Calculated properties

compound; symmetry; case; method; remark; result
tetragonal IrIn6; P4/mmm; +1.5% biaxial strain in the (110) plane; HSE; doubtful; density of states N(E) averaged over approximately E_F ± 0.2 eV 0.424 states/eV per atom
Ba2SrMn2O8; R-3m; -0.75% biaxial strain in the (0001) plane; HSE; -; perpendicular strain ε_⊥ along the (0001) normal 0.518 %
hexagonal BaBr2; -; -1.5% uniaxial strain along [1-100]; QSGW; -; calculated band-gap energy 6.65 eV
A15 Ta3Si; -; -; GGA-PBEsol; -; "density of states N(E) averaged over approximately E_F ± 0.4 eV 0.921 states/eV per atom; ω_max(Γ) of the simulation cell 263.8 cm⁻¹"